PBE with harmonic transition-state theory and trapping run on hydrogen at 480 °C in tungsten with 11 vacancies per million lattice sites finished: log10 of the permeability in mol/(m s Pa^½) = -15.10